Simulation summary

* pristine W(110), reaction Y(MeCp)3 → C18H20Y* + H* (by C-H scission; Y(MeCp)3 = tris(methylcyclopentadienyl)yttrium), 1.13 nm² supercell, gas pressure 10 Pa: transition-state theory on optB88-vdW//r2SCAN+rVV10 (remark: r2SCAN+rVV10 missed its lab check on sticking probabilities; crowded by its periodic images; the adsorbed molecule has a nearly broken bond) Arrhenius activation energy for reaction from the adsorbed state (250 °C) 0.10 eV, log10 of the rate constant from the adsorbed state in s⁻¹ at 250 °C 12.4